Calculated properties

TeS₂ [#164] by r2SCAN+rVV10 -> calculated SOC-corrected minimum direct gap 0.45 eV
Sc₃ZnO(1 1 1) surface [#221], top layer half a plane of O, then Sc₃Zn by DFT-r2SCAN -> workfunction 4.14 eV